Calculated properties

1. Hf0.5Zr0.5O2 in the tetragonal P42/nmc phase with 6.25% scandium and 3.12% tungsten substitution on the cation sublattice, no applied stress, one SQS realization with cell contents Zr15Hf14Sc2WO64: r²SCAN (remark: the same calculation in r2SCAN+rVV10 missed its lab check) ΔE relative to the polar Pca2_1 phase 45.8 meV per formula unit
2. amorphous Si42C10O64 cell representing H-free SiOC with 9 at.% C, reaction Si-O + CH3OH → Si-OCH3 + H-O of one molecule with one Si-O bond, state: before adding the molecule, site: one bond picked for low ETS, r = 1.67 Å, attacked Si coordination: 4 O, leaving O coordination: 2 Si at 158° to the bond: r2SCAN+rVV10 (remark: the glass is a bond-switching model) Bader charge on the attacked Si atom 3.26 e, Bader charge of the leaving oxygen -1.63 e
3. Ti-N scission by HF2⁻ at an oxidized Ti nitride surface (aqueous, cluster model TiF3-NH2), 1 M etchant, 3 more waters treated explicitly, bond from the metal to the incoming group forms first: B3LYP-D4/C-PCM (remark: this method missed its lab check; another path, with a much lower barrier, may be taken instead; the metal has fewer neighbors than in many solids, so may react far more easily than its film; the metal may hold too few waters; ωB97M-V's barriers on metals are below measured ones) Gibbs free energy rise ΔG (25 °C, between the two barrier-defining points of ωB97M-V) 44.8 kJ/mol
4. InGaAs2, Ga knock-on, ZB with CuAu ordering, 4 As nearest neighbours, 144-atom cell, 0 K, PKA direction ~3° off [001], 55° off the nearest-neighbour bond, straight-line miss distance 1.9 Å at the As atom 4.6 Å ahead, single run at 14.3 eV: r2SCAN molecular dynamics instantaneous KE of the primary recoil (t = 58.21 fs) 7.58 eV, instantaneous KE of the primary recoil (t = 88.92 fs) 1.42 eV, instantaneous KE of the primary recoil (t = 128.84 fs) 0.04 eV, instantaneous KE of the primary recoil (t = 198.32 fs) 0.05 eV, instantaneous KE of the primary recoil (t = 295.82 fs) 0.74 eV, instantaneous KE of the primary recoil (t = 434.85 fs) 0.06 eV
5. gaseous Ti(OEt)4, name: tetraethoxotitanium: binary-encounter-Bethe (BEB) theory on G0W0 levels//ωB97X-D3(BJ) (remark: not checked against measurements) σ_ion (total, electron impact, 10 eV) 0.0276 Å², σ_ion (total, electron impact, 12 eV) 1.07 Å², σ_ion (total, electron impact, 15 eV) 4.08 Å², σ_ion (total, electron impact, 20 eV) 11.5 Å², σ_ion (total, electron impact, 30 eV) 22.6 Å², σ_ion (total, electron impact, 50 eV) 32.2 Å²
6. Cl-modified Si(100) (10.2 Cl nm⁻² added to the bare p(2×2) buckled-dimer reconstruction), one impact of a neutral 5 eV H atom, normal incidence at 0 K, aimed 0.1 Å off the highest Si, the path missing an Cl 1.0 Å above the top by 1.85 Å and a top-level Si by 0.10 Å, when the force on the projectile is largest: r2SCAN+rVV10 on r2SCAN geometries (remark: not checked against measurements; one trajectory, not a mean) potential energy V (zero for the slab at rest with the projectile far away) 4.72 eV
7. zinc-blende GaAs, complex of boron replacing gallium and magnesium replacing gallium, charge -1, atom: Mg with 4 As at 2.54 to 2.56 Å, part of the defect: HSE06 ΔSCF on r2SCAN geometries (remark: such values missed their lab check, which had only other elements; one k-point can split like atoms by about 0.3 eV; the frozen core may make Mg's shifts 10 to 20% too large) Mg 2p BE shift referenced to the magnesium-on-gallium defect with charge -1 0.07 eV
8. InAlP2 [No. 115], molybdenum replacing aluminum, under the most favourable growth conditions for the dopant, Δμ_Mo = -1.16 eV and Δμ_Al = -1.24 eV relative to the elemental phases: r2SCAN with HSE06 band edges (remark: not checked against measurements) E_form (EF at midgap) 2.69 eV
9. oxidative addition reaction Rh(Me-amd)(CO)(g) + GeH4(g) → RhH(Me-amd)(GeH3)(CO)(g), Me-amd: N,N'-dimethylacetamidinate: ωB97X-D3(BJ) Hirshfeld charge q_Rh in reactant 1 0.21 e, reacting Ge-H bond distance in reactant 2 1.53 Å, Mayer bond order of the reacting Ge-H bond in the second reactant 0.96, Hirshfeld charge of the germanium atom in the second reactant 0.24 e
10. the aqueous cleavage of the Si-Cl bond of Si(SiH3)3-Cl (a cluster model of silicon after a halogen's etch) by acid hydrolysis with H3O⁺, 6 further explicit waters, etchant at 1 mol/L, direct path with no adduct: r2SCAN-D4/SMD//B3LYP-D4 (remark: this method missed its lab check; probably too high, as the hydronium must stay beside the bond) Gibbs free energy barrier at 25 °C (largest rise from the reactants or any preceding minimum) 46.8 kJ/mol, log10 of the reaction rate per bond in 1/s from the Eyring equation at 25 °C with 1 M etchant 4.6
11. gaseous GaMe(OMe)2, name: dimethoxo(methyl)gallium: binary-encounter-Bethe (BEB) theory on Hartree-Fock orbitals with an ωB97M-V threshold (remark: this method missed its lab check) total electron-impact ionization cross section at the peak 14.2 Å²
12. amorphous In-Ga-Zn-O (In:Ga:Zn = 1:3:6), O atom (bonded to 1 Ga and 2 Zn; to 1 Ga and 3 Zn without the defect; 1.68 Å from the defect) at interstitial H (charge +1; as a hydroxyl; nearest metals Zn at 2.5 Å, Ga at 2.7 Å, In at 2.8 Å, Zn at 3.0 Å and Zn at 3.1 Å): r²SCAN (remark: such values missed their lab check; a learned potential made the glass) ¹⁷O C_Q -2.84 MHz, asymmetry parameter of the nuclear quadrupole interaction 0.68
13. AlSb [No. 216], (100) cleavage, complementary Al- and Sb-terminated surfaces, initial interplanar distance 1.54 Å at the cleavage plane: r²SCAN rigid decohesion energy at an opening of 1.4 Å 2.132 J m⁻², rigid decohesion energy at an opening of 1.9 Å 2.616 J m⁻², rigid decohesion energy at an opening of 2.6 Å 2.923 J m⁻², rigid decohesion energy at an opening of 3.6 Å 3.065 J m⁻²
14. surface reaction Ir(CH2CHCH2)3_ads → Ir(CH2CHCH2)2(CH2CHCH)_ads + H_ads on Ir(211) with 2.2 × 10¹⁴ cm⁻² of preadsorbed CH2CHCH2, surface cell area 1.82 nm²: rev-vdW-DF2 C-H bond length in the transition state (breaking bond) 1.56 Å, magnitude of the imaginary vibrational wavenumber at the saddle point, slab kept rigid 757 cm-1, net QTAIM charge on the adsorbate in the transition state -0.43 e, ZPE correction to Ea,fwd -0.11 eV
15. gaseous CuCl(OH), name: chloro(hydroxo)copper: binary-encounter-Bethe (BEB) theory on Hartree-Fock orbitals with an ωB97M-V threshold (remark: not checked against measurements) σ_ion (total, electron impact, 12 eV) 0.137 Å², σ_ion (total, electron impact, 15 eV) 0.912 Å², σ_ion (total, electron impact, 20 eV) 2.50 Å²
16. freestanding single-vacancy graphene (one C removed) with one S atom on it: r2SCAN+rVV10 (remark: barely checked against measurements) ΔE vs a pristine-sheet adatom (deepest site) -6.56 eV